DFT results

We ran r2SCAN+rVV10 on Ge(100)-(2×1), with one OH and one H on each dimer, and every OH on the same side of the row, after replacing 3.1 OH per nm² by Cl (1.28 nm² cell) and found that its mean Bader charge of added Cl bonded to 1 Ge is -0.55 e and its mean Cl-Ge bond length for added Cl bonded to 1 Ge is 2.177 Å.
We ran HSE06 on the O-Sc pair (ON–ScAl) in wurtzite AlN (charge-state-specific ground-state geometry) (remark: not checked against measurements) and found that its algebraically smallest eigenvalue of Pij, the elastic dipole tensor, in the +1 charge state with EF at the valence-band edge (positive if the crystal expands) is 4.6 eV, its second-largest principal value of the elastic dipole tensor Pij at q = +1 with the Fermi level at the valence band edge (positive sign for expansion) is 7.1 eV and its elastic dipole tensor, max. principal value (q = +1, EF at VBM, > 0 for expansion) is 9.9 eV.
When W replacing Be (WBe) in α-BeO is calculated with r2SCAN, the tungsten Bader net charge at a total defect charge of +4 is 3.07 e, the tungsten Bader net charge at a total defect charge of +3 is 2.72 e, the tungsten Bader net charge at a total defect charge of +2 is 2.31 e, the tungsten Bader net charge at a total defect charge of 0 is 1.27 e, the tungsten Bader net charge at a total defect charge of -1 is 0.70 e and the tungsten Bader net charge at a total defect charge of -2 is -0.03 e.
We ran r2SCAN on vacancy-mediated migration of Y in RuSi [Pm-3m] (occupying the Si lattice site, associated with a missing Si atom) (remark: not checked against measurements; activation energies built on it missed their lab check) and found that its activation energy for migration in three dimensions is 2.57 eV and its highest saddle-point energy for solute jumps, relative to the most stable solute–vacancy pair is 2.57 eV.
When the gas-phase reaction Zr(OMe)4(NH3) → Zr(OMe)4 + NH3 is calculated with ωB97M-V//PBE0-D3(BJ) (remark: not checked against measurements), the reaction free energy at 298 K and 1 bar is 16 kJ/mol, the reaction free energy at 500 K and 1 bar is -10 kJ/mol and the reaction free energy at 700 K and 1 bar is -34 kJ/mol.
When Rh(CH2CHCHCH2)Cp adsorbed on Rh(100) is calculated with rev-vdW-DF2 (remark: this method missed its lab check on binding energies; an adsorbate's ring lies on the surface, and has nearly left its metal), the harmonic Gibbs free energy of adsorption at 10 Pa and 200 °C is -2.72 eV, the harmonic Gibbs free energy of adsorption at 10 Pa and 300 °C is -2.43 eV and the harmonic Gibbs free energy of adsorption at 10 Pa and 400 °C is -2.14 eV.
We ran HSE06 on Tc replacing Al (TcAl) in α-Al2O3 [R-3c] (charge +1, spin 3/2, about C3 symmetry, nucleus: O with 3 Al at 1.86 to 2.01 Å and 1 Tc at 1.96 Å, 1.96 Å from the atom with the most spin, mean of 3 alike) and found that its ¹⁷O HFC principal value Aii (lowest in magnitude) is -3.39 MHz, its ¹⁷O principal hyperfine coupling constant (middle by magnitude) is 4.72 MHz, its ¹⁷O A-tensor eigenvalue of largest magnitude is -6.52 MHz and its core correction A1c to the ¹⁷O Fermi-contact hyperfine coupling is 3.60 MHz.
We ran r2SCAN on Sb replacing N (Sb_{N}) in V2N [P-31m] (energetically preferred site among the inequivalent ones) and found that its q_Bader(Sb) is -1.22 e, its magnetic moment on the Sb atom is 0 Bohr magnetons, its relaxation volume is 19.5 Å³ and its closest Sb-V contact is 2.35 Å.